Formula & Symmetry & System & measured & Functional & Remark & Result \\
\hline
Sc₄RuZn & P4/mmm & - & - & SevenNet-0 (machine-learned potential) & doubtful: it relaxed to a cell whose proportions differ from the given one's by over 8% & volume 19.9 Å³/atom \\
Mg2GeO4 & Fd-3m & - & shear modulus = 110 GPa (spinel, single crystal, 298 K), C11 = 300 GPa (spinel, single crystal, 298 K), C12 = 118 GPa (spinel, single crystal, 298 K), C44 = 126 GPa (spinel, single crystal, 298 K) & rigid-ion Morse (force field) & - & Voigt–Reuss–Hill shear modulus 85.22 GPa; aggregate Young's modulus Y (VRH) 219.1 GPa; elastic stiffness coefficient c11 257.1 GPa; elastic stiffness coefficient c12 127.0 GPa; elastic stiffness coefficient c44 102.1 GPa; Poisson's ratio (Voigt–Reuss–Hill average) 0.286 \\
Zn4O3S & I-42m & - & - & GGA-PBEsol & - & volume 13.4 Å³/atom \\
Sr4PdZn3 & Pmm2 & Ga substituting for Zn (site 3 of 3), 1 in 12 & - & GGA-PBEsol & - & near-Fermi-level density of states (DOS, window half-width ≈ 0.4 eV) 0.685 states/eV per atom \\
Zr4N3 & I4/mmm & neutral N interstitial, 35-atom cell & - & HSE & - & near-Fermi-level density of states (DOS, window half-width ≈ 0.4 eV) 0.329 states/eV per atom \\
Y₃ScAl₄(110) surface & P4/mmm & thickness t = 9.9 Å & - & r²SCAN+D3(BJ)-ATM & - & near-Fermi-level density of states (DOS, window half-width ≈ 0.2 eV) 0.534 states/eV per atom \\
Ni₄In₂SnBi₅ & P4̄2m & - & - & GGA-PBEsol & - & E_form -0.01 eV/atom \\
ScTa2Ga4 & - & (101) film, about 13 Å thick (on the ordered crystal's own axes), with Al for the outermost Ga & - & GGA-PBEsol & - & work function Φ 4.61 eV \\
ScAu2Al & Fm-3m & Ga substituting for Al, 1 in 8 & - & HSE & - & near-Fermi-level density of states (DOS, window half-width ≈ 0.4 eV) 0.338 states/eV per atom \\
ordered Hg₀.₄Zn₀.₆Te & Cm & - & - & r²SCAN+rVV10+SOC & doubtful: it includes the strain energy of another functional's geometry & E_form -0.38 eV/atom \\
Ba2Cu2BiS5 & C2/m & - & - & PET-MAD-S 1.6 (machine-learned potential) & - & volume 23.7 Å³/atom \\
gamma-Ba₄Ta₂O₉ & P6₃/m & Sr on the Ta site, sublattice concentration 1/4 & - & HSE & - & calculated HOMO-LUMO gap 1.646 eV; cell spin magnetic moment 3 μ_B; highest spin magnetic moment among all atomic sites 0.929 μ_B \\
TaB & Cmcm & Nb on the Ta site, 25% Nb doping & - & HSE & - & near-Fermi-level density of states (DOS, window half-width ≈ 0.4 eV) 0.186 states/eV per atom \\
BaAuSn & - & (100) surface slab, film thickness ~10 Å, plane indexed on the ordered lattice, Pb replacing the outermost Sn atoms & - & GGA-PBEsol & - & work function Φ 3.19 eV \\
CaMgGa₂Al & - & (100) surface slab, thickness of about 11 Å, with substitution of the outermost Al by Sn & - & r²SCAN & - & near-Fermi-level density of states (DOS, window half-width ≈ 0.2 eV) 0.378 states/eV per atom \\
CsCaHF₂ & P4/mmm & Bi on the Ca site, sublattice concentration 1/6 & - & r²SCAN & doubtful & highest spin magnetic moment among all atomic sites 0.183 μ_B \\